Ba2AgZn4Ge3 (P-4m2), neutral Zn vacancy (site 1 of 3), 40-atom cell by HSE06 → density of states within about 0.4 eV of the Fermi energy 0.311 states/eV per atom
monoclinic vanadium tungsten germanide (VWGe$_4$) (#12), (1 1 0) facet, thickness t = 9.1 Å by PBEsol → density of states within about 0.2 eV of the Fermi energy 0.605 states/eV per atom